DFT results

Task: estimate the DFT-r2SCAN result for ZrO2 + 12.5 at.% Si (cation basis), orthorhombic Pbca, antipolar (no applied stress, one SQS realization with cell contents Zr28Si4O64) (remark: not checked against measurements).
Answer: minimum pseudocubic lattice parameter 5.034 Å, length of the middle pseudocubic axis 5.103 Å and longest pseudocubic axis 5.178 Å

Task: estimate the HISS result for substitutional Al on the La site (AlLa) in A-type lanthanum oxide (spin-polarized, total moment 0 μB at charge state 0 and 1 μB at charge state -1) (remark: depends on the cell's size; such values missed their lab check).
Answer: vertical absorption energy for exciting an electron from the defect at charge -1 to the conduction band 1.54 eV

Task: estimate the r2SCAN ΔSCF result for an In atom (with a share of the trapped electrons; neighbours O at 2.22, 2.30, 2.31 and 2.42 Å; nearest metal Ga at 2.57 Å; 2.07 Å from the defect) at an O vacancy holding one H (charge -1; as H on metal; the missing O was bonded to 2 In, 1 Ga and 1 Zn; nearest metals Ga at 1.9 Å, Zn at 1.9 Å, In at 2.1 Å, In at 2.3 Å and In at 3.7 Å) in amorphous In-Ga-Zn oxide (In:Ga:Zn = 3:1:2) (remark: not checked against measurements; a learned potential made the glass; metals trap two of the electrons, and in HSE06 such forms are almost never as stable as charge +1; without the cell's charged background, about 0.2 eV higher per unit of positive charge).
Answer: In 3d BE shift vs. mean In BE of the defect-free film 0.14 eV

Q: What does DFT-r2SCAN give for ZnO (P63mc) with Hf on 2.78% of the Zn sites (1.2×10²¹ cm⁻³) (periodic array of neutral dopants, at the undoped r2SCAN lattice, no spin-orbit coupling) (remark: the same calculation in HSE06 missed its lab check)?
A: The E_F − E_VBM is 2.821 eV, the optical band gap widening is 1.802 eV, the electron conductivity effective mass is 0.572 mₑ and the unscreened plasma frequency is 2.38 eV.